Computed values

## solid Zr(C5H5)2(Me)Cl, molecular crystal, space group P21/c, 4 formula units per primitive cell, an ordered model of a disordered crystal
PBE0-D4//rev-vdW-DF2 results
remark: the same calculation in rev-vdW-DF2 missed its lab check on differences between like compounds
static sublimation energy without vibrational contributions: 89.0 kJ/mol
heat of sublimation at 298 K (approximated as static energy − 2RT): 84.1 kJ/mol
D4 contribution to ΔE_sub (static): 85.7 kJ/mol

## solid Ti(C5Me5)(C5H12NO)(Me)2 (C5H12NO has SMILES CN([O-])C(C)(C)C), molecular crystal, space group P21/c, 4 formula units per primitive cell
rev-vdW-DF2 results
remark: this method missed its lab check on differences between like compounds; this functional's sublimation energies depend on the pseudopotentials
static sublimation energy without vibrational contributions: 119.4 kJ/mol
heat of sublimation at 298 K (approximated as static energy − 2RT): 114.5 kJ/mol
negative of the intermolecular lattice energy: 124.5 kJ/mol
monomer relaxation energy E(optimized) − E(crystal geometry): -5.0 kJ/mol